Simulation summary

formula, symmetry, theory, result
Cs₈OI₃Br₃, #166, r2SCAN+rVV10, Vzz at the O nucleus 0.048 ×10²¹ V/m²; ηQ(O) 0.00; abs(CQ) for O 0.030 MHz; highest NQR transition frequency for O 0.009 MHz; Vzz at the I nucleus 3.35 ×10²¹ V/m²; ηQ(I) 0.36
Cu2Ga3Al, P-4m2, r2SCAN meta-GGA, shortest Cu–Al bond length 2.48 Å; shortest Cu–Ga bond length 2.48 Å
LiMnInCl₆, #102, r2SCAN+U, magnetic moment per atom 0.00 μB per atom
KAgGeF₆, #149, r2SCAN shifted to the HSE06 gap, long-wavelength index of refraction 1.42; electronic contribution to the dielectric constant 2.00; real refractive index (589 nm) 1.42; long-wavelength birefringence 0.011; birefringence Δn at 589 nm 0.011; Abbe number (νd) 84
Ag₆Ga₅, #12, r2SCAN meta-GGA, absorptive part of the interband relative permittivity at 3 eV 6.9; absorptive part of the interband relative permittivity at 5 eV 3.4
Y₁₀Sn₃As₃, #189, r2SCAN meta-GGA, number of electrons in occupied 4s states per As atom 1.5; barycentre of the filled part of the As 4s band referenced to the Fermi energy -11.32 eV; number of electrons in occupied 4p states per As atom 3.9; barycentre of the filled part of the As 4p band referenced to the Fermi energy -3.37 eV
Zn5Al3, Cmmm, r2SCAN meta-GGA, spectral position of the reflectivity minimum 580 nm; reflectance at the dip 72 %
Re₂O₅(SO₄)₂, #57, HSE06 hybrid DFT, computed direct band gap 3.69 eV; bandgap calculated with spin–orbit coupling (SOC) 3.58 eV; computed smallest same-k valence-to-conduction gap with SOC 3.58 eV
Cr8Co, I4/mmm, r2SCAN meta-GGA, Vzz at the Co nucleus -0.39 ×10²¹ V/m²; ηQ(Co) 0.00; abs(CQ) for Co 3.96 MHz; highest NQR transition frequency for Co 0.848 MHz
Tl₃TbY₂Te₆, #12, r2SCAN+rVV10, electron DOS effective mass 2.9 m_e; effective density of states in the conduction band at 300 K 1.3e+20 per cm³; energy of the next conduction band above the lowest one 0.21 eV; effective mass of a hole (m*h) 0.22 m_e; hole DOS effective mass 0.22 m_e; hole effective density of states (Nv) at 300 K 2.5e+18 per cm³
Pd9InAl2, P4/mmm, r2SCAN meta-GGA, mean Bader atomic volume of palladium 16.8 Å^3; mean Bader atomic volume of indium 14.6 Å^3; mean Bader atomic volume of aluminum 7.2 Å^3
LaNi2, P6/mmm, r2SCAN meta-GGA, spectral position of the reflectivity minimum 410 nm; reflectance at the dip 53 %